When ordered Ta0.4Nb0.6As (space group No. 12) is calculated with DFT (PBEsol), the DOS within ~0.2 eV of EF is 0.603 states/eV per atom.
We ran DFT (PBE) on CoNiGeSi (space group Pmn21) and found that its DOS within ~0.2 eV of EF is 0.346 states/eV per atom.
We ran DFT (PBEsol) on CoPt3GeSi3 (space group No. 6) (+2% equibiaxial strain in (010)) and found that its DOS within ~0.2 eV of EF is 0.306 states/eV per atom.
When cubic lanthanum titanium trioxide (space group No. 221) (+2.4% equibiaxial strain in (001)) is calculated with r2SCAN meta-GGA, the DOS within ~0.2 eV of EF is 0.421 states/eV per atom and the average in-plane stress (tensile positive) is 7.732 GPa.
When PbMoSe4 (lead molybdenum selenide) (space group No. 156) (with the lattice vectors of SnMoSe4) is calculated with MS2, the DOS within ~0.2 eV of EF is 0.671 states/eV per atom.
We ran revPBE on Mo2AuGa (space group P4/mmm) and found that its DOS within ~0.2 eV of EF is 0.653 states/eV per atom and its average Fermi velocity is 3.923 10⁵ m/s.
When elemental ruthenium (6 GPa) is calculated with DFT (PBEsol), the DOS within ~0.2 eV of EF is 0.766 states/eV per atom and the average Fermi velocity is 6.806 10⁵ m/s.
When HfVN2 (space group P-6m2) (on the lattice of HfTaN2) is calculated with DFT (PBE), the DOS within ~0.2 eV of EF is 0.478 states/eV per atom and the average Fermi velocity is 2.904 10⁵ m/s.
We ran vdW-DF-cx on intermetallic W2Co2CuAl3 (space group No. 47) (-1.5% equibiaxial strain in (100)) and found that its DOS within ~0.2 eV of EF is 0.743 states/eV per atom.
When La3MnBr3 (lanthanum manganese bromide) (space group No. 221) is calculated with WC (remark: not the ground state), the DOS within ~0.2 eV of EF is 1.108 states/eV per atom, the spin polarisation of the electronic states near the Fermi level is -4.10 % and the maximum spin magnetic moment on a single atom is 2.756 Bohr magnetons.
We ran DFT (PBE) on In3AlN3Sb (space group No. 25) and found that its DOS within ~0.2 eV of EF is 0.155 states/eV per atom.
We ran WC on RuCoNiSi6 (ruthenium cobalt nickel silicide) (space group No. 107) and found that its DOS within ~0.2 eV of EF is 0.396 states/eV per atom.